| Compound | Case | Theory | Remark | Result |
|---|---|---|---|---|
| additional Ni atom in F-doped silica glass (SiOF) with 7% F | charge -1, Fermi level at mid-gap, mean over cells' lowest sites | r²SCAN+rVV10 on r²SCAN geometries | not checked against measurements; the glass is a bond-switching model | solution energy with respect to elemental bulk Ni 4.82 eV; dissolution energy with respect to a free Ni atom -0.03 eV |
| Sn interstitial in a-NbN | relaxed from the largest voids, mean over sites | RPBE on r²SCAN geometries | not checked against measurements; a learned potential made the glass; an estimate, as the glass settled further at some sites; the glass settled further at some sites | solution energy with respect to elemental bulk Sn 2.16 eV |